Q: What does r²SCAN give for monoclinic Sr2In3Sn2 (C2/m, No. 12)?
A: The nearest neighbours (In–Sn) is 2.95 Å, the nearest neighbours (In–In) is 2.97 Å and the nearest neighbours (Sr–Sn) is 3.40 Å.

Q: What does r²SCAN give for orthorhombic CaB4Se7 (Pmn21, No. 31)?
A: The energy above hull is 83 meV/atom, the cohesive energy is 4.19 eV/atom and the density is 4.58 g/cm³.